[r²SCAN] Ag2Ni2OF6 in Fd-3m, cubic: net magnetization = 0.00 μB per atom
[GGA-PBE] CdNiO2 in R-3m, rhombohedral: net magnetization = 0.00 μB per atom
[GGA-PBE] CrRe13B6 in P3m1, trigonal: net magnetization = 0.00 μB per atom
[WC] Mn3HgSeSTe2 in P3m1, trigonal: net magnetization = 1.83 μB per atom
[GGA-PBEsol] LiMnO2 in C2/m, monoclinic, under 10 GPa pressure: net magnetization = 0.99 μB per atom
[GGA-PBE] CoPtPdNi in Cmmm, +1.5% uniaxial strain along [001]: net magnetization = 0.80 μB per atom
[r²SCAN] MgNi2In in Fm-3m, cubic, lattice fixed to that of MgAg2In: net magnetization = 0.26 μB per atom
[PBE+U] Ca2NiReO6 in I4/m, tetragonal: net magnetization = 0.30 μB per atom
[r²SCAN+rVV10] MnZrO2Br2 in Pmm2: net magnetization = 0.00 μB per atom
[GGA-PBE] CoNiSi2 in P4/mmm, tetragonal, lattice fixed to that of CoPtSi2: net magnetization = 0.12 μB per atom
[GGA-PBE] Mn2AuZn in P4/mmm, tetragonal, under uniaxial strain of +1.5% in the [110] direction (remark: not the ground state): net magnetization = 1.89 μB per atom
[r²SCAN] Mn2Ni4PbGa in R-3m, rhombohedral: net magnetization = 1.11 μB per atom
[GGA-PBEsol] Gd2CuO4 in I4/mmm, tetragonal, lattice fixed to that of Pr2CuO4: net magnetization = 1.99 μB per atom
[GGA-PBEsol] EuNb2O6 in P4/mmm, tetragonal, under uniaxial strain of +1% in the [001] direction: net magnetization = 0.74 μB per atom
[PBE+D3(BJ)] VPt2Se6 in C2/m, monoclinic: net magnetization = 0.16 μB per atom
[GGA-PBE] ZrTi3VN5 in I4mm, tetragonal: net magnetization = 0.07 μB per atom